Simulation summary

## Zn-doped tetragonal (P42/nmc) ZrO2 with Zn on 3.12% of cation sites and compensating vacancies on 1.56% of O sites, +2% biaxial strain relative to the polar phase's (111) plane, lowest-energy orientation for this phase, one Zr31ZnO63 SQS cell
r2SCAN+rVV10 results
remark: the tetragonal cell is distorted, and is tetragonal only on average
effective coordination number of zinc: 3.9
mean bond length of zinc atoms: 1.982 Å
effective coordination number of zirconium: 6.4
mean bond length of zirconium atoms: 2.143 Å
effective coordination number of oxygen: 3.2
mean bond length of oxygen atoms: 2.140 Å

## wz-ZnO with In and compensating vacancies on 4.17% and 2.08% of the cation lattice sites, respectively, zero external stress, random alloy modelled by one Zn45In2O48 SQS
r2SCAN+rVV10 results
effective coordination number of zinc: 4.0
mean bond length of zinc atoms: 1.967 Å
effective coordination number of indium: 4.0
mean bond length of indium atoms: 2.065 Å
effective coordination number of oxygen: 3.9
mean bond length of oxygen atoms: 1.970 Å

## P21/c monoclinic phase of HfO2 with Zn dopants at 9.38% of cation sites and charge-neutralizing O vacancies at 4.69% of sites, zero external stress, random alloy modelled by one Hf29Zn3O61 SQS
r2SCAN+rVV10 results
effective coordination number of zinc: 5.3
mean bond length of zinc atoms: 2.098 Å
effective coordination number of hafnium: 6.5
mean bond length of hafnium atoms: 2.115 Å
effective coordination number of oxygen: 3.4
mean bond length of oxygen atoms: 2.116 Å

## Mg-substituted ZnO in the rocksalt structure (Mg cation-site fraction 66.7%), zero external stress, random alloy modelled by one Mg32Zn16O48 SQS
r2SCAN+rVV10 results
effective coordination number of zinc: 6.0
mean bond length of zinc atoms: 2.123 Å
effective coordination number of magnesium: 6.0
mean bond length of magnesium atoms: 2.100 Å
effective coordination number of oxygen: 6.0
mean bond length of oxygen atoms: 2.107 Å

## wurtzite ZnO containing 41.7 at.% calcium relative to total cations, zero external stress, random alloy modelled by one Zn28Ca20O48 SQS
r2SCAN+rVV10 results
effective coordination number of zinc: 3.9
mean bond length of zinc atoms: 1.992 Å
effective coordination number of calcium: 4.2
mean bond length of calcium atoms: 2.234 Å
effective coordination number of oxygen: 3.7
mean bond length of oxygen atoms: 2.060 Å

## P21/c monoclinic phase of Hf0.5Zr0.5O2 with Zn dopants at 3.12% of cation sites and charge-neutralizing O vacancies at 1.56% of sites, zero external stress, random alloy modelled by one Zr16Hf15ZnO63 SQS
r2SCAN+rVV10 results
effective coordination number of zinc: 5.5
mean bond length of zinc atoms: 2.118 Å
effective coordination number of hafnium: 6.7
mean bond length of hafnium atoms: 2.124 Å
effective coordination number of zirconium: 6.6
mean bond length of zirconium atoms: 2.136 Å

## rock salt Zn0.67Mg0.33O with Be on 16.7% of the cation sites, stress-free, one quasi-random Zn24Mg16Be8O48 cell
r2SCAN+rVV10 results
effective coordination number of zinc: 5.6
mean bond length of zinc atoms: 2.107 Å
effective coordination number of magnesium: 5.8
mean bond length of magnesium atoms: 2.090 Å
effective coordination number of beryllium: 3.0
mean bond length of beryllium atoms: 1.597 Å

## magnesium-doped zinc blende ZnO, 4.17 at.% on the cation sublattice, zero external stress, random alloy modelled by one Zn46Mg2O48 SQS
r2SCAN+rVV10 results
effective coordination number of zinc: 4.0
mean bond length of zinc atoms: 1.966 Å
effective coordination number of magnesium: 4.0
mean bond length of magnesium atoms: 1.955 Å
effective coordination number of oxygen: 4.0
mean bond length of oxygen atoms: 1.966 Å

## w-ZnO, (0001) epitaxial film, in-plane biaxial strain +2%
r2SCAN+rVV10 results
effective coordination number of zinc: 4.0
mean bond length of zinc atoms: 1.981 Å
effective coordination number of oxygen: 4.0
mean bond length of oxygen atoms: 1.981 Å

## Sr-doped layered hexagonal ZnO (16.7% of cation sites, layers held flat), zero external stress, random alloy modelled by one Zn40Sr8O48 SQS
r2SCAN+rVV10 results
effective coordination number of zinc: 4.0
mean bond length of zinc atoms: 2.011 Å
effective coordination number of strontium: 4.9
mean bond length of strontium atoms: 2.384 Å
effective coordination number of oxygen: 3.7
mean bond length of oxygen atoms: 2.029 Å

## layered hexagonal Zn0.67Mg0.33O, held flat, with Sn substituted on 2.08% of cation sites and 2.08% of cation sites left vacant for charge compensation, zero external stress, random alloy modelled by one Zn30Mg16SnO48 SQS
r2SCAN+rVV10 results
effective coordination number of zinc: 4.5
mean bond length of zinc atoms: 2.031 Å
effective coordination number of magnesium: 4.7
mean bond length of magnesium atoms: 2.022 Å
effective coordination number of tin: 5.0
mean bond length of tin atoms: 2.003 Å

## rock salt ZnO with uncompensated vacancies on 6.25% of the O sites, relaxed lattice, Zn48O45 simulation cell
r2SCAN+rVV10 results
remark: an electronic state is unsure
effective coordination number of zinc: 5.6
mean bond length of zinc atoms: 2.131 Å
effective coordination number of oxygen: 6.0
mean bond length of oxygen atoms: 2.126 Å